Ge2STe (010) in Cm, no. 8, 8.1 Å thick film; HSE06@PBE; ionization potential: 5.26 eV
cubic Na3SbSe4 in I-43m, (001) surface, 11.1 Å film; revPBE+D3(BJ); ionization potential: 5.80 eV
GaAl2P3, (010) film, about 12 Å thick ({110} on the underlying cubic axes), with Sb for the outermost P; PBE+D3; ionization potential: 4.17 eV
GeSiO4 (010) in Cmmm, no. 65, 6.1 Å thick film; PBE+D3(BJ); ionization potential: 7.96 eV
Si2N2O, (110) slab, ≈14 Å thick, N → Sb substitution at the outermost N sites; HSE06@PBE; ionization potential: 5.34 eV
Pb5S4Se (11-20) in R-3m, no. 166, 8.4 Å thick film; GGA-PBE; ionization potential: 4.57 eV
gamma-TaNO (100), 6.2 Å thick film; RPBE; ionization potential: 7.26 eV
VScAs2Br2 in Pm, no. 6, 2D sheet, 2-layer slab; rev-vdW-DF2 (remark: doubtful); ionization potential: 5.66 eV
BN in Fmm2, sheet, 2 layers; LDA; ionization potential: 6.05 eV
InAl2GaAs3Sb in Cm, (010) surface, 4.2 Å film; LDA; ionization potential: 5.42 eV
NbAlO4 (010) in Pnc2, no. 30, 6.9 Å thick film; HSEsol; ionization potential: 8.70 eV
AlLiS2 (11-20) in R3m, no. 160, 11.3 Å thick film; GGA-PBEsol; ionization potential: 5.94 eV
R8 Ge in R-3, (10-10) surface, 6.5 Å film, hydrogen-capped; r²SCAN; ionization potential: 5.01 eV
BiSbO4 (010) in Cmmm, no. 65, 14.9 Å thick film; GGA-PBE; ionization potential: 6.02 eV
GaInSbAs (11-20) in R3m, no. 160, 4.3 Å thick film; GGA-PBEsol; ionization potential: 4.97 eV
GaInSeS, 2D sheet; GGA-PBEsol (remark: doubtful); ionization potential: 6.27 eV